First-principles data

CH3O on Mo(321) at an initial Cp coverage of 2.4 nm⁻², 1.67 nm² of surface per periodic cell | rev-vdW-DF2 (remark: this method missed its lab check on clean surfaces; the layer has a lower arrangement that the search missed; the clean surface's cell may differ in width) | change in adsorption energy relative to the clean surface (positive = weaker binding) 0.37 eV
O2 on Rh(211) with 1.7 hfac nm⁻² preadsorbed, 1.78 nm² cell, hfac: hexafluoroacetylacetonate | r2SCAN+rVV10//rev-vdW-DF2 (remark: the same calculation in rev-vdW-DF2 missed its lab check on clean surfaces; an adsorbed state may be short-lived; it may split as it lands; the layer has a lower arrangement that the search missed; the search may have missed a lower arrangement of the layer; the slab's lower magnetic state isn't used; the clean surface's cell may differ in width) | change in adsorption energy relative to the clean surface (positive = weaker binding) 0.20 eV